First-principles data

r²SCAN+rVV10//rev-vdW-DF2 gives the decomposition of surface-bound H₂O to surface-bound OH and H on Mo(321) with 7.2 coadsorbed Br atoms per nm² (1.11 nm² cell) (remark: the same calculation in rev-vdW-DF2 missed its lab check on clean surfaces' barriers) an activation barrier relative to the adsorbed reactant of 0.57 eV, a reverse activation barrier from the separately adsorbed products of 1.97 eV and an ETS(covered) − ETS(clean), both relative to the gas phase of 0.32 eV.